We ran r2SCAN+U on jimboite (B$_{2}$Mn$_{3}$O$_{6}$) and found that its square root of the per-axis mean-square displacement (MSD) of Mn at 0 K is 0.045 Å, its square root of the per-axis mean-square displacement (MSD) of B at 0 K is 0.053 Å and its square root of the per-axis mean-square displacement (MSD) of O at 0 K is 0.056 Å.
We ran r2SCAN+rVV10 on RbCu3Se2 (P-3m1) and found that its square root of the per-axis mean-square displacement (MSD) of Rb at 0 K is 0.057 Å, its square root of the per-axis mean-square displacement (MSD) of Cu at 0 K is 0.056 Å and its square root of the per-axis mean-square displacement (MSD) of Se at 0 K is 0.049 Å.
When ordered Mg$_{0.75}$Zn$_{0.25}$O (Pmmm) is calculated with r2SCAN, the square root of the per-axis mean-square displacement (MSD) of Mg at 0 K is 0.047 Å, the square root of the per-axis mean-square displacement (MSD) of Zn at 0 K is 0.040 Å and the square root of the per-axis mean-square displacement (MSD) of O at 0 K is 0.052 Å.
When CoO$_{4}$V (C2/m) is calculated with r2SCAN+U, the square root of the per-axis mean-square displacement (MSD) of Co at 0 K is 0.032 Å, the square root of the per-axis mean-square displacement (MSD) of V at 0 K is 0.035 Å and the square root of the per-axis mean-square displacement (MSD) of O at 0 K is 0.053 Å.
We ran r2SCAN+U on NiO$_{3}$Se (Pnma) and found that its square root of the per-axis mean-square displacement (MSD) of Ni at 0 K is 0.041 Å, its square root of the per-axis mean-square displacement (MSD) of Se at 0 K is 0.035 Å and its square root of the per-axis mean-square displacement (MSD) of O at 0 K is 0.055 Å.
We ran r2SCAN+U on hexagonal Cs2NaFeF6 (R-3m) and found that its square root of the per-axis mean-square displacement (MSD) of Cs at 0 K is 0.046 Å, its square root of the per-axis mean-square displacement (MSD) of Na at 0 K is 0.063 Å, its square root of the per-axis mean-square displacement (MSD) of Fe at 0 K is 0.043 Å and its square root of the per-axis mean-square displacement (MSD) of F at 0 K is 0.070 Å.
When AgAlSeS (I212121) is calculated with r2SCAN, the square root of the per-axis mean-square displacement (MSD) of Ag at 0 K is 0.056 Å, the square root of the per-axis mean-square displacement (MSD) of Al at 0 K is 0.053 Å, the square root of the per-axis mean-square displacement (MSD) of Se at 0 K is 0.045 Å and the square root of the per-axis mean-square displacement (MSD) of S at 0 K is 0.054 Å.
When AsSb$_{3}$Zr$_{5}$ (P6$_{3}$/mcm) is calculated with r2SCAN, the square root of the per-axis mean-square displacement (MSD) of Zr at 0 K is 0.038 Å, the square root of the per-axis mean-square displacement (MSD) of Sb at 0 K is 0.034 Å and the square root of the per-axis mean-square displacement (MSD) of As at 0 K is 0.039 Å.
When CaSn (Cmcm) is calculated with r2SCAN, the square root of the per-axis mean-square displacement (MSD) of Ca at 0 K is 0.056 Å and the square root of the per-axis mean-square displacement (MSD) of Sn at 0 K is 0.041 Å.
We ran r2SCAN+U on AlAsO$_{6}$V (P4$_{2}$nm) and found that its square root of the per-axis mean-square displacement (MSD) of Al at 0 K is 0.042 Å, its square root of the per-axis mean-square displacement (MSD) of V at 0 K is 0.035 Å, its square root of the per-axis mean-square displacement (MSD) of As at 0 K is 0.031 Å and its square root of the per-axis mean-square displacement (MSD) of O at 0 K is 0.049 Å.
We ran r2SCAN+rVV10 on ThPo2Br2 (C2/m) and found that its square root of the per-axis mean-square displacement (MSD) of Th at 0 K is 0.034 Å, its square root of the per-axis mean-square displacement (MSD) of Po at 0 K is 0.038 Å and its square root of the per-axis mean-square displacement (MSD) of Br at 0 K is 0.051 Å.
When CaMgF4 (C2/c) is calculated with r2SCAN, the square root of the per-axis mean-square displacement (MSD) of Ca at 0 K is 0.047 Å, the square root of the per-axis mean-square displacement (MSD) of Mg at 0 K is 0.051 Å and the square root of the per-axis mean-square displacement (MSD) of F at 0 K is 0.062 Å.